DFT results

1. (201)-oriented In₂GeS₄ surface (C2/m), top layer S, then S and In, from the bulk band edges: r2SCAN meta-GGA ionization potential (IP) 5.2 eV
2. (010)-oriented Ca₂SiF₈ surface (C2/m), top layer 2 F, then Ca₂SiF₄, from the bulk band edges: HSE06 hybrid DFT conduction band minimum below the vacuum level 0.3 eV
3. cotunnite-type CaH₂, native Ca interstitial: HSE06 hybrid DFT ε(+2/+1) − Ev 3.02 eV, Ec − ε(+2/+1) 1.04 eV, ε(+1/0) − Ev 3.29 eV, Ec − ε(+1/0) 0.76 eV
4. SnSeTe (Te content 37.5%) (Pnma), substitutionally disordered alloy: r²SCAN+rVV10 volume per atom 29 Å³ per atom
5. (111)-oriented CsCl-type RuV surface, top layer Ru, then V: r2SCAN meta-GGA electron work function 4.6 eV
6. wollastonite (CaSiO₃) (P1̄), Li substituting for Ca, 2i site at (0.03, 0.25, 0.01): r²SCAN with HSE06 band edges (remark: further charges may be stable) number of unpaired spins in charge state 0 1, number of unpaired spins in charge state -1 0.00
7. (101̄0)-oriented GaMnLa₃S₇ surface (P6₃), top layer half a plane of Mn, then S: r2SCAN meta-GGA site-projected magnetic moment of the outermost Mn atoms 3.96 μB
8. pyrochlore Sc₂Mn₂O₇: r²SCAN+U distance to the convex hull 0.0 meV atom⁻¹, density 4.70 g/cm³
9. BiCuOSe (P4/nmm), (101) surface, ending in Bi over CuO: r2SCAN meta-GGA surface formation energy 0.5 J/m2
10. Ga2S3 (Imm2), N on S's site, site 4d at 0 0.33 0.24: r²SCAN with HSE06 band edges (remark: further charges may be stable) number of unpaired spins in charge state 0 1, number of unpaired spins in charge state -1 0.00
11. Zr2Si0.75Ni0.25 (I4/mcm), random alloy: r2SCAN meta-GGA formation energy from the elements -0.7 eV/atom
12. Cu2In2O5 (Pna21), Cu and In on each other's sites, charge: 0: r2SCAN meta-GGA antisite pair formation energy (nearby sites) 1.37 eV